Computed values

Crystal & Space group & System & Functional & Remark & Result \\
\hline
Ca2AgAuAs2 & P-6m2 & - & HSE06 & doubtful: it includes the strain energy of another functional's geometry & formation energy from the elements -0.89 eV per atom \\
RbGaSbH & P3m1 & (11-20) surface plane, 4.4 Å slab & HISS & - & calculated minimum direct band gap 2.014 eV \\
CdSnO2 & P1 & neutral O vacancy (V_O) (next to 3 Cd and 1 Sn), 24 atoms per supercell & LDA & - & calculated width of the largest electronic gap close to EF 0.728 eV; calculated electronic gap between occupied and empty levels 0.728 eV \\
ordered In0.75Ga0.25As0.5Sb0.5 & Pmm2 & Al replacing In (Al_In) (site 2 of 2), 1 in every 12 substituted & PBEsol & - & substitution energy -0.25 eV \\
ZrTiAg & - & (101)-oriented film, about 10 Å thick, with lithium in place of the outermost silver & HSE06 & doubtful & WF 3.31 eV \\
TiVGe & Pnma & (001) surface, 8.0 Å film & PBEsol & - & DOS near EF (about ±0.2 eV) 1.053 states/eV per atom \\
Zr6C2NSe3 & C2/m & I replacing Se (I_Se) (site 1 of 2), 1 in every 9 substituted & PBEsol & - & substitution energy 2.14 eV \\
ordered Ga0.875Al0.125P0.375As0.625 & Cm & - & r2SCAN & - & a-axis length 13.10 Å; unit-cell edge length b 3.953 Å; cell parameter along the c axis 13.68 Å \\
YScN2 & P-3m1 & neutral N vacancy (V_N) (next to 3 Sc and 3 Y), 48-atom supercell, referenced to the pure elements & PET-OMat-S (machine-learned potential) & - & formation energy 3.22 eV \\
CaC6 & P6_3/mmc & neutral C vacancy (V_C), 42 atoms per supercell & r2SCAN & - & mean radial displacement of the defect's first coordination shell (positive outward) 0.076 Å; largest atomic shift in the host crystal 0.914 Å \\
Au4InSnSb2 & I4/mmm & - & MS-B86bl & doubtful: it includes the strain energy of another functional's geometry & formation energy from the elements -0.14 eV per atom \\
CaMgTi2O6 & R3 & neutral Ca vacancy (V_Ca), 40 atoms per supercell & r2SCAN & - & calculated width of the largest electronic gap close to EF 3.156 eV; calculated electronic gap between occupied and empty levels 0.498 eV \\